Calculated properties

* SnPtS$_3$Te [P3m1]: rev-vdW-DF2 formation energy -0.32 eV per atom
* Cd$_2$HgSe$_3$ (cadmium mercury selenide) [Imm2]: PBEsol bulk modulus 52 GPa
* Co$_3$AgAu$_2$Sb$_6$ (cobalt silver gold antimonide) [R-3]: PET-OMat-S (machine-learned potential) (remark: without LO-TO splitting) maximum zone-center phonon frequency (no LO-TO splitting) 199 1/cm
* BeMnS$_2$ (beryllium manganese sulfide) [I-42d]: LAK m$_h$* (harmonic average over directions) 2.413 m0, largest single-site spin moment (m$_{max}$) 4.352 Bohr magnetons, median of the energy distribution of optical transitions 7.529 eV
* Cu2Al3 [P-3m1], -1.6% biaxial strain in the (10-10) plane: PBEsol density of electronic states g(E) within roughly 0.2 eV on either side of the Fermi level 0.257 states/eV per atom, strain energy per atom 4.734 meV atom⁻¹, mean biaxial stress (tension positive) -3.307 GPa
* Fe2CrCSn [P4/mmm], +2% biaxial strain in the (001) plane, other dimensions held: HSE06 theoretical VBM–CBM gap 0.00 eV
* FeRh2Al [P4/mmm]: PBEsol+SOC total magnetic moment per atom 1.04 μB/atom
* Sc$_2$RuAlO$_6$ (scandium ruthenium aluminum oxide) [R-3]: MACE-MPA-0 (machine-learned potential) mean atomic volume 10.7 Å^3/atom